| crystal | symmetry | method | energy relative to the composition-weighted average of KBr and RbBr in their Fm3̄m forms [meV/atom] |
|---|---|---|---|
| RbKBr₂ (rubidium potassium bromide) | P4/mmm | PBE+D4 | 9.121 |